{"compound": "clean (111) surface of rhodium", "system": "surface Rh atom (bonded to 9 Rh, and to Ga of the adsorbate; level with the adsorbate-free surface's top heavy atom; one of 2 alike) beside reacted GaMe3 (split into CH3Ga (on Rh) and 2 × CH3 (on Rh)), areal coverage of 1.01 per square nanometer", "method": "r2SCAN+rVV10", "remark": "other products may be lower", "d_min(Rh–Rh) [angstrom]": 2.65, "maximum bond distance r_max(Rh–Rh) [angstrom]": 2.77, "surface–adsorbate Rh–Ga bond length [angstrom]": 2.42}